Computed values

Calculations on MgSSeZn in P3m1, trigonal with r2SCAN (remark: signs depend on the cell's orientation) yield an ionic contribution to the Pockels coefficient r22 of 0.33 pm/V, an ionic contribution to the Pockels coefficient r33 of -0.35 pm/V, an ionic contribution to the Pockels coefficient r13 of -0.05 pm/V and an ionic contribution to the Pockels coefficient r51 of 0.17 pm/V.

With r2SCAN, we obtain for cubic YOF in F-43m (remark: signs depend on the cell's orientation) an ionic contribution to the Pockels coefficient r41 of -4.62 pm/V.

With r2SCAN, we obtain for BaNb2O6 in C2221 (remark: signs depend on the cell's orientation) an ionic contribution to the Pockels coefficient r63 of -12.2 pm/V, an ionic contribution to the Pockels coefficient r52 of -2.16 pm/V and an ionic contribution to the Pockels coefficient r41 of 0.05 pm/V.

With r2SCAN, we obtain for BaSrAg2Te2F2 in P4mm (remark: signs depend on the cell's orientation) an ionic contribution to the Pockels coefficient r13 of 1.10 pm/V, an ionic contribution to the Pockels coefficient r33 of -0.36 pm/V and an ionic contribution to the Pockels coefficient r51 of -0.24 pm/V.

With r2SCAN, we obtain for MgGeP2 in I-42d (remark: signs depend on the cell's orientation) an ionic contribution to the Pockels coefficient r63 of 0.62 pm/V and an ionic contribution to the Pockels coefficient r41 of 0.44 pm/V.

With r2SCAN, we obtain for beryllium oxide in F-43m, cubic (remark: signs depend on the cell's orientation) an ionic contribution to the Pockels coefficient r41 of 0.71 pm/V.

With r2SCAN, we obtain for Al7BN8 in Cm (remark: signs depend on the cell's orientation) an ionic contribution to the Pockels coefficient r11 of -1.64 pm/V, an ionic contribution to the Pockels coefficient r62 of 1.03 pm/V, an ionic contribution to the Pockels coefficient r21 of 0.93 pm/V, an ionic contribution to the Pockels coefficient r42 of -0.91 pm/V, an ionic contribution to the Pockels coefficient r53 of 0.84 pm/V and an ionic contribution to the Pockels coefficient r31 of 0.73 pm/V.

With r2SCAN, we obtain for melilite-type Ge2OS6Sr2Zn (remark: signs depend on the cell's orientation) an ionic contribution to the Pockels coefficient r63 of 0.34 pm/V and an ionic contribution to the Pockels coefficient r41 of 0.30 pm/V.

Calculations on CaO6SnTi2 in Amm2, orthorhombic with r2SCAN (remark: signs depend on the cell's orientation) yield an ionic contribution to the Pockels coefficient r51 of -7.48 pm/V, an ionic contribution to the Pockels coefficient r42 of -7.25 pm/V, an ionic contribution to the Pockels coefficient r13 of -2.94 pm/V, an ionic contribution to the Pockels coefficient r23 of -2.66 pm/V and an ionic contribution to the Pockels coefficient r33 of -0.94 pm/V.

Calculations on S3SeSn2 in Cm, monoclinic with r²SCAN and r²SCAN+rVV10 (remark: signs depend on the cell's orientation) yield an ionic contribution to the Pockels coefficient r23 of 0.29 pm/V, an ionic contribution to the Pockels coefficient r42 of 0.25 pm/V, an ionic contribution to the Pockels coefficient r11 of -0.15 pm/V, an ionic contribution to the Pockels coefficient r53 of 0.09 pm/V, an ionic contribution to the Pockels coefficient r31 of -0.01 pm/V and an ionic contribution to the Pockels coefficient r13 of -0.22 pm/V.

With r2SCAN, we obtain for La4O12Zr3 in P1, triclinic (remark: signs depend on the cell's orientation) an ionic contribution to the Pockels coefficient r11 of 4.87 pm/V, an ionic contribution to the Pockels coefficient r13 of -3.73 pm/V, an ionic contribution to the Pockels coefficient r23 of -3.13 pm/V, an ionic contribution to the Pockels coefficient r21 of 2.19 pm/V, an ionic contribution to the Pockels coefficient r12 of 2.01 pm/V and an ionic contribution to the Pockels coefficient r31 of 1.95 pm/V.

Calculations on lanthanum yttrium oxide in C2, monoclinic with r2SCAN (remark: signs depend on the cell's orientation) yield an ionic contribution to the Pockels coefficient r32 of -0.42 pm/V, an ionic contribution to the Pockels coefficient r22 of -0.31 pm/V, an ionic contribution to the Pockels coefficient r61 of 0.14 pm/V, an ionic contribution to the Pockels coefficient r12 of 0.08 pm/V, an ionic contribution to the Pockels coefficient r43 of -0.09 pm/V and an ionic contribution to the Pockels coefficient r41 of 0.12 pm/V.